{"formula": "MnSbO", "sg": "P4/nmm", "xc": "r2SCAN+rVV10", "Bader partial charge averaged over Mn sites [e]": 1.46, "Bader partial charge averaged over Sb sites [e]": -0.14, "Bader partial charge averaged over O sites [e]": -1.32}
{"formula": "Ba₃MgPt₂O₉", "sg": "No. 164", "xc": "DFT (r2SCAN)", "Bader partial charge averaged over Ba sites [e]": 1.59, "Bader partial charge averaged over Mg sites [e]": 1.78, "Bader partial charge averaged over Pt sites [e]": 1.79, "Bader partial charge averaged over O sites [e]": -1.13}
{"formula": "BaPdPu₂S₄", "sg": "No. 63", "xc": "DFT (r2SCAN)", "Bader partial charge averaged over Ba sites [e]": 1.47, "Bader partial charge averaged over Pd sites [e]": -0.10, "Bader partial charge averaged over Pu sites [e]": 1.76, "Bader partial charge averaged over S sites [e]": -1.22}
{"formula": "SnGe₂Te₂Se", "sg": "No. 36", "xc": "r2SCAN+rVV10", "Bader partial charge averaged over Sn sites [e]": 0.74, "Bader partial charge averaged over Ge sites [e]": 0.48, "Bader partial charge averaged over Te sites [e]": -0.47, "Bader partial charge averaged over Se sites [e]": -0.76}
{"formula": "K2VF5·H2O", "sg": "C2/c", "xc": "r2SCAN+U", "Bader partial charge averaged over K sites [e]": 0.90, "Bader partial charge averaged over V sites [e]": 2.10, "Bader partial charge averaged over O sites [e]": -1.31, "Bader partial charge averaged over H sites [e]": 0.67, "Bader partial charge averaged over F sites [e]": -0.78}
{"formula": "MgTlBi", "sg": "Pnma", "xc": "r2SCAN+rVV10", "Bader partial charge averaged over Mg sites [e]": 1.49, "Bader partial charge averaged over Tl sites [e]": 0.18, "Bader partial charge averaged over Bi sites [e]": -1.68}
{"formula": "HfIn₂", "sg": "No. 65", "xc": "DFT (r2SCAN)", "Bader partial charge averaged over Hf sites [e]": 1.04, "Bader partial charge averaged over In sites [e]": -0.52}
{"formula": "VZn₂In", "sg": "No. 123", "xc": "DFT (r2SCAN)", "Bader partial charge averaged over V sites [e]": 0.79, "Bader partial charge averaged over Zn sites [e]": -0.27, "Bader partial charge averaged over In sites [e]": -0.25}
{"formula": "BaB2S4", "sg": "R-3c", "xc": "r2SCAN+rVV10", "Bader partial charge averaged over Ba sites [e]": 1.56, "Bader partial charge averaged over B sites [e]": 1.78, "Bader partial charge averaged over S sites [e]": -1.28}
{"formula": "K₃Ce₂DySe₆", "sg": "No. 12", "xc": "r2SCAN+rVV10", "Bader partial charge averaged over K sites [e]": 0.80, "Bader partial charge averaged over Ce sites [e]": 1.81, "Bader partial charge averaged over Dy sites [e]": 1.90, "Bader partial charge averaged over Se sites [e]": -1.32}
{"formula": "NiIr₃Ga₃", "sg": "No. 65", "xc": "DFT (r2SCAN)", "Bader partial charge averaged over Ni sites [e]": 0.20, "Bader partial charge averaged over Ir sites [e]": -0.80, "Bader partial charge averaged over Ga sites [e]": 0.74}
{"formula": "Ra2CePdO6", "sg": "Fm-3m", "xc": "DFT (r2SCAN)", "Bader partial charge averaged over Ra sites [e]": 1.62, "Bader partial charge averaged over Ce sites [e]": 2.26, "Bader partial charge averaged over Pd sites [e]": 1.48, "Bader partial charge averaged over O sites [e]": -1.16}